According to r2SCAN, Ni3Mn4ThO12 (space group Im-3) has a max. atomic moment of 2.97 Bohr magnetons, a magnetic polarization J of 0.47 T, a magnitude of the spin polarisation P at the Fermi energy of 100 % and an energy of the lowest non-ferromagnetic order relative to the ferromagnetic state of -46 meV per magnetic atom.
At the r2SCAN level, ZnFe₂TcO₆ (zinc iron technetium oxide) (space group No. 148) shows a max. atomic moment of 3.81 Bohr magnetons and a magnetic polarization J of 0.00 T.